First-principles data

| compound | space group | functional | mean atomic volume [Å^3/atom] |
|---|---|---|---|
| CsRuCl6 | #166 | r²SCAN | 30 |
| TlAlSiTe4 | #23 | r2SCAN+rVV10 | 34 |